Computed values

compound & space group & case & experimental value & method & remark & result \\
\hline
LiCuAl$_2$Se$_2$S$_2$ & P$\bar{4}$, no. 81 & superlattice, 2/2 stacking & - & PET-OMat-S (machine-learned potential) & - & bulk modulus 55 GPa \\
Cu$_3$AsSe$_4$ & P$\bar{4}$3m, no. 215 & - & - & GGA-PBEsol & - & density of states within about 0.4 eV of the Fermi level 0.463 states/eV per atom \\
Rb$_2$K$_2$AgAuP$_2$ & C2, no. 5 & superlattice, 1/1 stacking & - & HSE06 hybrid DFT & - & volume 30.2 Å³ per atom \\
MoWPt2Pd2 & Pmm2 & 1 + 1 superlattice & - & r2SCAN meta-GGA & - & density 16.26 g/cm³; mean distance to the nearest neighbour 2.728 Å; lattice constant a 2.766 Å; lattice constant b 3.946 Å; lattice constant c 8.260 Å; mean distance from Mo to its 12 nearest neighbours 2.768 Å \\
scandium monobismuthide & P6$_3$/mmc, no. 194 & - & - & HSE06 hybrid DFT & - & calculated band gap 0.00 eV \\
cubic perovskite CaNbO3 & Pm-3m & - & - & GGA-PBEsol & - & energy of formation -2.81 eV per atom \\
Ca$_6$Mg$_2$CN & P4/mmm, no. 123 & superlattice, 1/1 stacking & - & DFT-LDA & doubtful: it includes the strain energy of another functional's geometry & energy of formation -0.30 eV per atom \\
Hf$_2$ZrTiC$_2$Si$_2$ & Pm, no. 6 & superlattice, 1/1 stacking & - & mBEEF & doubtful: it includes the strain energy of another functional's geometry & energy of formation -0.80 eV per atom \\
ScTiAu2 & P2/m & 2 + 2 superlattice & - & GGA-PBEsol & - & density 11.47 g/cm³; mean distance to the nearest neighbour 2.774 Å; lattice constant a 4.653 Å; lattice constant b 3.169 Å; lattice constant c 9.570 Å; β of the conventional cell 92.66 ° \\
TaMoC$_2$ & P$\bar{6}$m2, no. 187 & superlattice, 1/1 stacking & - & RPA@r²SCAN & - & energy of formation -0.23 eV per atom \\
WMoRuRh & P4/mmm, no. 123 & superlattice, 4/4 stacking & - & TM & - & calculated band gap 0.00 eV \\
Sr$_2$Sb$_2$O$_4$BrCl & Pm, no. 6 & superlattice, 1/1 stacking & - & GGA-PBEsol & - & volume 21.4 Å³ per atom \\
IrGaSi & P2/m, no. 10 & superlattice, 1/1 stacking & - & r2SCAN meta-GGA & - & density 10.69 g/cm³; mean distance to the nearest neighbour 2.471 Å; lattice constant a 7.492 Å; lattice constant b 3.072 Å; lattice constant c 8.487 Å; β of the conventional cell 112.7 ° \\
nickel digermanide & Fm$\bar{3}$m, no. 225 & - & - & DFT-LDA & - & calculated band gap 0.00 eV \\
tungstia & P6$_3$, no. 173 & - & WO3 (P21/c): formation enthalpy -201.45 kcal/mol (298 K, yellow form) & HSE06 hybrid DFT & doubtful: two programs disagree under PBEsol & energy of formation -2.03 eV per atom \\
TiGeO4 & I41/amd & - & - & QSGW & - & calculated band gap 5.55 eV \\
GdErB$_3$C$_2$ & Pmmm, no. 47 & superlattice, 2/2 stacking & - & HSE06 hybrid DFT & - & net moment 1.46 μB per atom \\
MgCdHg$_2$Se$_4$ & Pmm2, no. 25 & - & - & OFR2 & doubtful: the gap is so narrow that the bands may be inverted & hole mass (harmonic mean over directions) 0.097 m_e \\
Ca$_2$Co$_2$SnSi & P2$_1$/m, no. 11 & superlattice, 2/2 stacking & - & PBEsol+SOC & - & density of states within about 0.4 eV of the Fermi level 0.776 states/eV per atom \\
Hf$_3$Ru$_2$Ir & P4/mmm, no. 123 & - & - & HSE12s & - & density of states within about 0.4 eV of the Fermi level 0.346 states/eV per atom \\
MnCdSe$_2$ & P$\bar{6}$m2, no. 187 & superlattice, 4/4 stacking & - & MACE-MPA-0 (machine-learned potential) & not the ground state & energy of formation -0.43 eV per atom \\
HfTiGe$_2$O$_8$ & I$\bar{4}$, no. 82 & superlattice, 1/1 stacking & - & GGA-PBEsol & - & median energy of the optical transitions 7.173 eV \\
Fe$_2$Co$_2$Ni$_3$Pd$_3$ & Pc, no. 7 & superlattice, 2/2 stacking & - & GGA-PBEsol & - & density 10.05 g/cm³; mean distance to the nearest neighbour 2.473 Å; lattice constant a 10.58 Å; lattice constant b 5.145 Å; lattice constant c 4.442 Å; β of the conventional cell 97.68 ° \\
CsRbBr$_2$Cl$_4$ & R$\bar{3}$m, no. 166 & superlattice, 2/2 stacking & - & HSE06 hybrid DFT & - & calculated band gap 3.82 eV \\